Calculated properties

r²SCAN ΔSCF predicts that a vacant Ga site complexed with a Sn substitutional on Ga in InGaZnO₄ (space group P2/m) (Ga and Zn ordered in rows, charge -2, atom: O with 2 Zn at 1.91 Å and 1 Sn at 1.98 Å, 2.0 Å from the defect) (remark: such values missed their lab check) has a core-level O 1s binding-energy shift (relative to the same site in the perfect crystal) of -1.13 eV, a core-level O 1s binding-energy shift (relative to the mean over O's sites in the perfect crystal) of -1.06 eV, an initial-state part of the O 1s shift (relative to the same site in the perfect crystal) of -1.13 eV and a final-state (screening) part of the O 1s shift (relative to the same site in the perfect crystal) of 0.00 eV.